## F transfer from adsorbed NiF₂ to the Ni/Si-terminated NiSi(010) surface (unit cell with b < a < c) to give NiF* and F*
rev-vdW-DF2 results
remark: this method puts whole depositions too far uphill
ΔE_rxn (species adsorbed separately): -1.56 eV

## clean (111) surface of Ir, reaction W(CO)6 → W(CO)5* + CO* (dissociative adsorption), 1.02 nm² slab cell
RPBE//r²SCAN+rVV10 results
remark: not checked against measurements
best-site reaction energy, separated reactants to product (best of the sites found): -1.27 eV

## NiAl(110) with 1.1 Br per nm² on the terrace, etch step *Ni + *Br → NiBr(g) (the Ni is an adatom, and takes Br from the terrace), lateral cell area of 0.92 nm²
r²SCAN+rVV10 results
remark: not checked against measurements; another form of the site takes a further ligand with no barrier; the open-shell product is less sure
overall reaction energy to the desorbed products: 3.20 eV

## hydroxylated α-Al₂O₃(0001) surface (15.3 bridging OH nm⁻²), reaction O-H* + Mn(iPr-amd)2 → O-Mn(iPr-amd)* + HiPr-amd (first ligand exchange; iPr-amd = N,N'-diisopropylacetamidinato), 1.37 nm² slab cell
rev-vdW-DF2//r²SCAN+rVV10 results
remark: not checked against measurements
reaction energy from separated reactants to separated products: -0.19 eV
reaction energy from separated reactants to separated products, best site found: -0.55 eV
reaction energy to the adsorbed product state, referenced to the separated reactants, before desorption: -0.78 eV
desorption energy of the gas-phase product: 0.59 eV

## amorphous As₂Se₃ network, reaction As-Se + H2 → As-H + H-Se of one molecule with one As-Se bond, single typical site: bond length 2.42 Å, As under attack with 3 Se neighbors, departing Se with 2 As neighbors and a bond angle of 91°
PBE0-D3(BJ) on r²SCAN+rVV10 geometries results
remark: the same calculation in r2SCAN+rVV10 missed its lab check on reaction energies; a learned potential made the glass; the attacked bond doesn't fully break
energy of the product minus that of the free molecule plus the empty glass: 1.03 eV

## the reaction HCOOH* → HCO* + OH* on Mo(110) precovered with 2.7 N(CH3)2 per nm², 1.12 nm² cell
r²SCAN+rVV10//rev-vdW-DF2 results
remark: not checked against measurements
ΔE_rxn (species adsorbed separately): -1.69 eV

## otherwise adsorbate-free GaAs(110) surface, reaction H* + H* → H2(g) (recombinative desorption) at two top atoms that face each other across a trough (Ga-H and As-H), 1.35 nm² slab cell
HSE06-D3(BJ)//r²SCAN+rVV10 results
remark: not checked against measurements
reaction energy with products at infinite separation: -0.18 eV
reaction energy with products still adsorbed: -0.29 eV
desorption energy of the gas-phase product: 0.11 eV

## (0001) surface of AlN with an F : top-Al ratio of 3 : 4, ligand transfer F* + Hacac → acac* + HF, which hands acac to a top Al atom (originally bonded to 3 N and 3 F), lateral cell area of 1.33 nm²
HSE06-D3(BJ)//r²SCAN+rVV10 results
remark: not checked against measurements; other bonds change too; the polar slab has an unscreened field; the product has a lower form
reaction energy from the separated reactants to the separated products: -2.06 eV
desorption energy of the volatile product: 1.68 eV

## the reaction NH* → H* + N* on Al/Ru-terminated RuAl(110)
r²SCAN+rVV10//rev-vdW-DF2 results
remark: not checked against measurements; the slab's lower magnetic state isn't used
ΔE_rxn (species adsorbed separately): -0.24 eV

## dissociation of HCN* into CH* and N* on the Si-terminated TaSi₂(101̄2) surface precovered with 7.9 Si atoms/nm², simulation cell of 1.53 nm² in the surface plane
r²SCAN+rVV10//rev-vdW-DF2 results
remark: not checked against measurements; the surface itself rearranges
ΔE_rxn (species adsorbed separately): -1.08 eV

## CH₂NH₂(ads) → CH₂NH(ads) + H(ads) on Al-terminated Ni₂Al₃(101̄1)
r²SCAN+rVV10//rev-vdW-DF2 results
remark: not checked against measurements
ΔE_rxn (species adsorbed separately): -0.30 eV

## alpha-AlF₃ (011̄2), 5-fold coordinated site, ligand transfer F* + NbCl5 → Cl* + NbFCl4, which hands Cl to a top Al atom (originally bonded to 5 F), lateral cell area of 1.92 nm²
r²SCAN+rVV10 results
remark: not checked against measurements; the ligand ends on another atom
reaction energy from the separated reactants to the separated products: 0.11 eV